DFT results

| crystal | system | theory | remark | result |
|---|---|---|---|---|
| amorphous HfO2 between TaN(001) electrodes with 4.8 more O per nm² | O vacancy (2.0 Å into the amorphous HfO2 from the electrode's outer plane; nearest its centre are N at 0.1 Å, Ta at 1.9 Å and Hf at 2.1 Å) in a stack | PBEsol on r²SCAN geometries | atoms' shifts narrowly missed their lab check; one small model of the interface; the stack has a lower, rebuilt form; includes a wider rearrangement of the stack; atoms move off their sites | initial-state contribution to the defect-induced N 1s binding-energy shift of an atom 0.1 Å from the defect's center -1.45 eV; initial-state contribution to the defect-induced Ta 4f binding-energy shift of an atom 1.9 Å from the defect's center -0.07 eV; initial-state contribution to the defect-induced Hf 4f binding-energy shift of an atom 2.1 Å from the defect's center -0.05 eV; initial-state contribution to the defect-induced Hf 4f binding-energy shift of an atom 2.2 Å from the defect's center -0.29 eV; initial-state contribution to the defect-induced O 1s binding-energy shift of an atom 2.6 Å from the defect's center 0.08 eV; initial-state contribution to the defect-induced N 1s binding-energy shift of an atom 2.7 Å from the defect's center 0.01 eV |
| Al<sub>2</sub>O<sub>3</sub>/Al<sub>0.25</sub>Ga<sub>0.75</sub>N(0001) | N dangling bond (backed by three Al) (charge +1; spin moment 2 μB; 1.3 Å into the Al0.25Ga0.75N from the interface at the N face (000-1) of Al0.25Ga0.75N; nearest its centre are N at 0.0 Å, Al at 1.9 Å and Al at 1.9 Å) in a stack | PBEsol on HSE06 geometries | atoms' shifts narrowly missed their lab check; one small model of the interface; the glass has partly ordered | defect-induced ΔE<sub>B</sub>(N 1s) (initial state, one atom 3.2 Å from the defect center, 3rd highest of 3 distinct values there) 0.20 eV; initial-state N 1s CLS due to the defect, average of 2 atoms at r = 3.2 Å from the defect center, the 2nd highest of 3 sets at that distance 0.30 eV; defect-induced N 1s XPS binding energy shift in the initial-state approximation for the one atom of the highest-valued of 3 types located 3.2 Å from the center of the defect 1.23 eV; initial-state contribution to the defect-induced O 1s binding-energy shift of an atom 3.3 Å from the defect's center 0.13 eV; initial-state contribution to the defect-induced O 1s binding-energy shift of an atom 3.5 Å from the defect's center 0.17 eV; initial-state contribution to the defect-induced O 1s binding-energy shift of an atom 3.6 Å from the defect's center 0.81 eV |